Calculated properties

InGaZnO4 in the amorphous state, In atom (with a share of the trapped electrons; neighbours O at 2.08, 2.17 and 2.26 Å; nearest metal Ga at 2.64 Å; 1.57 Å from the defect) at an O vacancy holding one H (charge -1; as H on metal; the missing O was bonded to 1 In, 1 Ga and 1 Zn; nearest metals In at 1.6 Å, Ga at 1.7 Å, Zn at 2.5 Å, Zn at 2.7 Å and Ga at 3.7 Å)
functional: r2SCAN
remark: a learned potential made the glass; metals trap two of the electrons, and in HSE06 such forms are almost never as stable as charge +1
number of s electrons gained within the atom's sphere on introducing the defect: 0.14